formula	symmetry	system	functional	remark	result
gaseous Ir(Me-amd)2	-	name: bis(N,N'-dimethylacetamidinato)iridium	binary-encounter-Bethe (BEB) theory on Hartree-Fock orbitals with an ωB97M-V threshold	not checked against measurements; Hartree-Fock's electronic state may differ from DFT's	electron-impact ionization rate coefficient (Maxwellian electrons, kT = 2 eV) 2.4e-15 m³/s; electron-impact ionization rate coefficient (Maxwellian electrons, kT = 3 eV) 1.2e-14 m³/s; electron-impact ionization rate coefficient (Maxwellian electrons, kT = 5 eV) 5.9e-14 m³/s; electron-impact ionization rate coefficient (Maxwellian electrons, kT = 10 eV) 2.6e-13 m³/s
a-InGaZnO4 (cooling rate 3 K/ps)	-	O atom (bonded to 1 In, 1 Ga and 1 Zn at 1.81 to 2.09 Å), quenched structure 3, no defects	LAK on r²SCAN geometries	such values missed their lab check; a learned potential made the glass	quadrupole coupling C_Q of ¹⁷O 4.60 MHz
bare Ru(0001) surface	-	reaction [C5H14NSi]* + Ta(NMe2)5 → NMe2* + [C5H14NSi]Ta(NMe2)4* (Ta(NMe2)5 = pentakis(dimethylamido)tantalum) at a full inhibitor layer of (dimethylamino)trimethylsilane (bound by SiMe3(NMe2) → SiC5H14N* + ½ H2; 1.9 per nm²), supercell area 1.57 nm², p_gas = 10 Pa	transition-state theory on optB88-vdW//r²SCAN+rVV10	not checked against measurements; from a constrained structure, not a true saddle; with estimated vibrations	log10 of the rate constant of the reaction from the adsorbed state in s⁻¹ (250 °C) -20.6
non-crystalline Al2O3 layer over a non-crystalline SiO2 underlayer	-	mean line of the regular O atoms inside the amorphous SiO2 in a stack	r²SCAN ΔSCF on HSE06 geometries	one small model of the interface; includes this model's interface dipole	core-level O 1s binding-energy shift (relative to the mean line inside the amorphous Al2O3) 0.68 eV
amorphous phase of In-Ga-Zn-O with 3:1:2 cation stoichiometry	-	In atom (with a share of the trapped electrons; neighbours O at 2.07, 2.22 and 2.39 Å; nearest metal Zn at 2.75 Å; 1.7 Å from the defect) at an O vacancy (charge 0; the missing O was bonded to 1 In, 2 Ga and 1 Zn; nearest metals In at 1.7 Å, Ga at 2.0 Å, Zn at 2.1 Å, Ga at 2.2 Å and In at 3.7 Å)	r²SCAN ΔSCF	not checked against measurements; a learned potential made the glass; it may ionize in a larger cell	core-level In 3d binding-energy shift (relative to its element's mean in the defect-free film) -0.64 eV
gaseous MoI3⁺	-	triplet, cation of: molybdenum triiodide	PBE0-D3(BJ)//ωB97X-D3(BJ)	the singlet is spin-contaminated, so the true gap may differ much	electronic energy of the singlet relative to the triplet 0.30 eV
TiO2:Sb,N (rutile, 2 Sb_Ti + 2 N_O in 8 f.u.)	-	energetically preferred among the configurations studied, free of stress, space group No. 44 (Imm2), a ≤ b (ideal rutile host axes)	PBEsol on r²SCAN+rVV10 geometries	not checked against measurements	mean Born effective charge of Ti along a 5.94 e; mean Born effective charge of Ti along b 5.94 e; mean Born effective charge of Ti along c 7.00 e; mean Born effective charge of Sb along a 5.30 e; mean Born effective charge of Sb along b 5.30 e; mean Born effective charge of Sb along c 6.25 e
polar dissociation of an isolated B(GeH3)Cl2 molecule to B(GeH3)Cl⁺ and Cl⁻ by electron impact	-	-	CCSD(T)//ωB97X-D3(BJ)	not checked against measurements	thermochemical threshold energy at 0 K 8.32 eV
HfO2/SiO2/Si(110)	-	O atom (bonded to 3 Hf at 2.08 to 2.21 Å; 0.8 Å into the amorphous HfO2 from the SiO2/HfO2 interface nearest the channel's lower face) in a stack	PBEsol ΔSCF on HSE06 geometries	atoms' shifts narrowly missed their lab check; one small model of the interface; includes this model's interface dipole	core-level O 1s binding-energy shift (relative to the mean line inside the amorphous SiO2 on the channel's upper face) -1.38 eV; initial-state part of the O 1s shift (relative to the mean line inside the amorphous SiO2 on the channel's upper face) -0.23 eV; final-state (screening) part of the O 1s shift (relative to the mean line inside the amorphous SiO2 on the channel's upper face) -1.15 eV
substitutional Sn at the Si site 2.6 Å below the Si-terminated (011) surface of MnP-type RhSi	-	c > a > b cell setting	rev-vdW-DF2	this method missed its lab check on pure metals	substitution energy (Sn taken from solid α-Sn, Si returned to solid Si) 1.27 eV; segregation energy (from the like site 4.2 Å deep, negative if this site is favored) -0.26 eV
gas-phase reaction GeCl3(dmae) → GeCl3 + dmae	-	dmae: 2-dimethylaminoethoxo	a collision-limit estimate on ωB97M(2)//PBE0-D3(BJ)	not checked against measurements	log10 of an upper bound on the high-pressure rate constant in s⁻¹ (200 °C) -21.2; log10 of an upper bound on the high-pressure rate constant in s⁻¹ (300 °C) -13.8; log10 of an upper bound on the high-pressure rate constant in s⁻¹ (400 °C) -8.6
Zn and V co-doped wurtzite AlN (4.17% and 2.08% of cation sites, respectively)	-	zero stress, one Al45Zn2VN48 SQS supercell, coherent switching path through the planar layered-hexagonal structure	r²SCAN+rVV10	-	volume per cation site (at the transition state) 19.74 Å³; c/a ratio (at the transition state) 1.303; calculated band gap (at the transition state) 0.80 eV
an O vacancy near the interface of amorphous HfO2 on amorphous InGaZnO4	-	0.5 Å into the amorphous InGaZnO4 from interface 2, total charge +2, reaction: H in the O vacancy + H on a nearby anion → the vacancy + H2	HISS + transition-state theory with a kT/h prefactor	one path at one site in one model; not checked against measurements	log10 of the zero-point-corrected reverse rate per second (at 125 °C) 10.0; log10 of the zero-point-corrected reverse rate per second (at 400 °C) 11.4
amorphous SiO2 with 4.1 OH per nm²	-	surface O atom (bonded to 2 Si, and to Ti of the adsorbate; 0.8 Å below the adsorbate-free surface's top heavy atom) beside intact adsorbed Ti(OMe)4, coverage 0.69 per nm²	r²SCAN ΔSCF on r²SCAN+rVV10 geometries	its lab check passed, but had no case like this; one small patch, and a learned potential made the glass; the surface is metastable, as it has a lower form	core-level O 1s binding energy (from the vacuum level of the adsorbate-free surface, calibrated to one measured line) 537.51 eV; core-level O 1s binding-energy shift (relative to the substrate's own line) -0.70 eV; initial-state part of the O 1s shift (relative to the substrate's own line) -0.15 eV; final-state (screening) part of the O 1s shift (relative to the substrate's own line) -0.55 eV
Hf0.5Zr0.5O2 (polar orthorhombic Pca2₁) doped with In on 12.5% of the cation sublattice and charge-balanced by vacancies on 3.12% of O sites	-	0 GPa, Hf14Zr14In4O62 quasirandom supercell, single configuration	r2SCAN	-	mean static permittivity (at fixed strain) 26.4; static permittivity along the long axis a (at fixed strain) 20.0; static permittivity along b (at fixed strain) 25.8; static permittivity along the polar axis c (at fixed strain) 33.5
hydrogenated amorphous silicon carbon nitride (SiCN:H) with 39 at.% H (model composition Si36N22C28H54)	-	reaction Si-N + HBr → Si-Br + H-N of one molecule with one Si-N bond, at one 1.77 Å bond picked for a low transition state, with the attacked Si bonded to 1 H, 1 N and 2 C, and the leaving N to 1 H and 2 Si at angles of 114° and 121° to the bond	r²SCAN on r²SCAN+rVV10 geometries	barely checked against measurements; the glass is a bond-switching model; probably about 0.2 eV too low, to judge by coupled cluster on molecules; the highest of 2 saddles	transition-state energy (relative to the free gas and the empty glass) 0.16 eV; activation barrier (from the molecule's lowest state beside the bond) 0.33 eV
t-Hf0.5Zr0.5O2 (100) slab in vacuum (P42/nmc, 8 cation layers)	-	(hkl) in the 3.6 × 3.6 × 5.2 Å cell setting, Hf/Zr ordered in alternate planes, 1×2 in-plane supercell, no adsorbates	PBEsol on r²SCAN+rVV10 geometries	not checked against measurements	energy of the crystal that it was cut from relative to the bulk monoclinic (P21/c) phase 106.7 meV per cation
wurtzite gallium(III) nitride	P63mc	substitutional antimony on the nitrogen site (Sb_N), charge +1, spin 1/2, about C1 symmetry, nucleus: Ga with 4 N at 1.92 to 1.95 Å, 4.98 Å from the atom with the most spin	HSE06	the isotropic part lacks core polarization	isotropic ⁶⁹Ga hyperfine coupling a 16.3 MHz; axial ⁶⁹Ga hyperfine coupling b (A∥ = a + 2b) 3.50 MHz
dissociation of an isolated LuI3 molecule into LuI2 and I⁻ upon capture of a free electron	-	-	B2GP-PLYP-D3(BJ)//ωB97X-D3(BJ)	not checked against measurements	thermochemical threshold energy at 0 K 0.91 eV
amorphous HfO2/monolayer MoS2 stack	-	O atom (bonded to 1 O at 1.44 Å and 1 Hf at 2.02 Å with an angle of 107°; 0.0 Å from the defect's centre; 2.4 Å into the amorphous HfO2 from the interface) at an O dangling bond (backed by one Hf) (charge +1; 2.4 Å into the amorphous HfO2 from the interface) in a stack	HSE06 ΔSCF on HSE06+D3(BJ) geometries	atoms' shifts narrowly missed their lab check; one small model of the interface; atoms move off their sites	core-level O 1s binding-energy shift (relative to the mean line inside the amorphous HfO2 without the defect) 1.84 eV
Ta2C	P-3m1	interstitial Si	r2SCAN	not checked against measurements; it pushes an atom of C off its site	solution energy (against bulk Si) 4.04 eV
formation of the H⁺ fragment ion from gaseous CH2I⁺ by neutral loss of CHI	-	-	ωB97M-V//ωB97X-D3(BJ)	not checked against measurements; a ground state's spin is unsure	dissociation energy at 0 K 9.51 eV
NiAl	Pm-3m	free-standing 0.91 nm diameter [100] nanowire, 16 atoms per repeat, as Al8Ni8, 300 K, current along the wire	RPBE on rescaled r²SCAN geometries	not checked against measurements; functionals differ widely on its moments	ballistic conductance 11.1 G₀; ballistic conductance per cross-sectional area 1.27 ×10¹⁵ S/m²; ratio to the bulk's ballistic conductance per area 1.31; ratio to the bulk's conductivity (at the same constant relaxation time) 0.750
Ge(100)-(2×1), with one OH and one H on each dimer, and every OH on the same side of the row	-	C atom (in C3H9Si; bonded to 3 H and Si; one of 3 alike) of reacted SiMe3Cl (split into C3H9Si (on O) and Cl (with no bond to the surface)), coverage 0.78 per nm²	HSE06 ΔSCF on r²SCAN+rVV10 geometries	not checked against measurements; other products may be lower	core-level C 1s binding-energy shift (relative to C bonded to 3 H and Si in gaseous SiMe3Cl) -1.01 eV
I-loss channel forming CF2Cl⁻ in DEA to gaseous CF2ClI	-	-	ωB97M-V//ωB97X-D3(BJ)	not checked against measurements	thermochemical threshold energy at 0 K -0.04 eV
RuCl3 → RuCl2 + Cl (gas phase)	-	-	ωB97M-V//ωB97X-D3(BJ)	not checked against measurements	bond dissociation energy at 0 K 2.29 eV
2×1-reconstructed Si(001) with rebonded SB steps, otherwise H-terminated	-	reaction NH3(g) → NH2* + H* (dissociative adsorption) at the two atoms of the upper terrace's last dimer (bare Si and bare Si), surface cell area 4.73 nm²	r²SCAN+rVV10	-	zero-point correction to the activation barrier (from the adsorbed state) -0.21 eV; zero-point correction to the transition-state energy (relative to the separated reactants) -0.07 eV; zero-point correction to the adsorption energy before reaction 0.14 eV; zero-point correction to the reaction energy (from the separated reactants to the product) -0.02 eV
a-Ga-Zn-O (cation ratio Ga:Zn = 5:1)	-	Ga atom (bonded to 4 O; 3.69 Å from the defect) at an O vacancy (charge +2; the missing O was bonded to 3 Ga; nearest metals Ga at 2.3 Å, Ga at 2.3 Å, Ga at 2.6 Å, Ga at 2.8 Å and Ga at 3.5 Å)	r2SCAN	not checked against measurements; a learned potential made the glass; without the cell's charged background, about 0.2 eV higher per unit of positive charge; with the core hole its sign may differ	initial-state Ga 1s binding-energy shift (relative to its element's mean in the defect-free film) -0.07 eV; initial-state Ga 1s binding-energy shift (relative to the same atom without the defect) -0.21 eV
orthorhombic HfO2(100)/amorphous SiO2 stack	-	O atom (bonded to 1 Si at 1.62 Å and 1 Hf at 2.02 Å with an angle of 164°; at the interface) in a stack	HSE06 ΔSCF	atoms' shifts narrowly missed their lab check; one small model of the interface	core-level O 1s binding-energy shift (relative to the mean line inside the orthorhombic HfO2) 0.34 eV
aqueous-phase oxidation by peroxyacetic acid of the Si-Si bond in silicon modeled as a SiH2(OH)-SiH2SiH3 cluster	-	extra explicit H2O: 3, etchant: 1 mol/L, reaction type: multistep oxidation	ωB97M-V/C-PCM//B3LYP-D4	this method missed its lab check; the change with temperature is unreliable	log10 of the Eyring rate per bond in s⁻¹ (80 °C, 1 mol/L of etchant) -2.5
Σ75 (7-51)[11-2] symmetric tilt grain boundary in rock-salt MgO	-	-	HSE06	not checked against measurements	work of separation 1.71 J/m²
amorphous Si3N4 surface with 4.3 NH2 nm⁻² and 4.3 NH nm⁻²	-	full inhibitor layer of 2,2,6,6-tetramethyl-3,5-heptanedione (enol) (bound by Hthd + NH2* → C11H19O2* + NH3), supercell area 1.16 nm², surface density 1.7 molecules per nm²	HSE06-D3(BJ)//r²SCAN+rVV10	r2SCAN+rVV10 missed its lab check on layers' densities and losses; one patch of a glass that a learned potential made; the slab has a lower form; this layer may not form	mean reaction energy per molecule -0.54 eV; reaction energy of putting back the most weakly held molecule -0.67 eV